r2SCAN+rVV10 gives Ba₆P₃O (space group Cmc2₁) an rms vibrational amplitude of Ba in the a direction at 298 K of 0.137 Å, a r.m.s. amplitude of vibration of barium parallel to the b axis at 298 K of 0.133 Å, a u_rms,∥c(Ba, 298 K) of 0.126 Å, an rms vibrational amplitude of P in the a direction at 298 K of 0.139 Å, a r.m.s. amplitude of vibration of phosphorus parallel to the b axis at 298 K of 0.133 Å and a u_rms,∥c(P, 298 K) of 0.129 Å. PBEsol + SOC gives BaSn₃ (space group P6₃/mmc) a (1/ρ)(dρ/dT) at room temperature of 0.34 % per K, a volume resistivity at 77 K of 7.7 μΩ-cm, a ρ_wire (8 nm, 300 K, best of three axes) of 19 μΩ-cm, an electronic mean free path λ at room temperature weighted by contribution to the current of 6.1 nm, a Drude momentum relaxation time at room temperature of 6.1 fs and a Wiedemann–Franz electronic thermal conductivity at room temperature of 21 W m-1 K-1. r2SCAN and r2SCAN+rVV10 gives Na2Te (space group Fm-3m) a clamped-ion dielectric permittivity ε(∞) of 3.89, a phonon contribution to the static permittivity of 2.82, a refractive index of 1.97, a birefringence Δn of 0.000, a sub-bandgap reflectance of 0.107 and an electronic polarizability of 11.1 Å³ per formula unit. DFT-r2SCAN gives Y₂ScAlO₆ (space group P2₁/c) (remark: without LO-TO splitting) a highest optical phonon frequency at Γ of 696 cm⁻¹.